Calculated properties

| Formula | Symmetry | System | Method | Remark | Surface energy σ [J/m2] |
|---|---|---|---|---|---|
| LuHf<sub>7</sub>NiRh<sub>4</sub>Ir<sub>3</sub>Bi<sub>8</sub> | R3m | (10-11) surface, nonmagnetic calculation | r²SCAN+rVV10 | may be polar | 1.83 |
| L12 TiNi<sub>3</sub> | - | (100) surface, nonmagnetic calculation | r²SCAN | - | 2.64 |
| PbTiO3 | R3m | (0001) surface | r²SCAN | may be polar | 1.05 |
| ScSbTe<sub>2</sub>I<sub>2</sub> | C2/m | (101) surface | r²SCAN+D4 | perhaps lowered by a distortion | 0.12 |
| MgTiB<sub>4</sub> | P6/mmm | (0001) surface | r²SCAN | - | 1.94 |
| FeSi<sub>2</sub> | P4/mmm | (101) surface | r²SCAN | - | 1.67 |
| CaMg<sub>4</sub>SnBi<sub>2</sub> | R-3m | (0001) surface | r²SCAN | - | 0.54 |
| In<sub>2</sub>Te | P4/nmm | (112) surface | r²SCAN+rVV10 | - | 0.34 |
| Zr<sub>2</sub>Co<sub>2</sub>GeTe | R3m | (11-20) surface, nonmagnetic calculation | r²SCAN | - | 1.89 |
| TlAuS | Cmce | (201) surface | r²SCAN | - | 0.18 |
| YZrPd<sub>6</sub> | P6<sub>3</sub>/mmc | (10-11) surface | r²SCAN | - | 1.77 |
| KBa<sub>3</sub>Hf<sub>2</sub>Nb<sub>2</sub>O<sub>12</sub> | P-4m2 | (110) surface | r²SCAN+rVV10 | - | 1.37 |
| LaSiSb | Cmcm | (101) surface | r²SCAN | - | 0.83 |
| CaLaAgSeS<sub>2</sub> | Pnma | (012) surface | r²SCAN | - | 0.70 |
| SbOF<sub>2</sub> | P-1 | (01-1) surface | r²SCAN+rVV10 | - | 0.18 |
| Ta3Tc | P4/mmm | (110) surface | r²SCAN | - | 2.98 |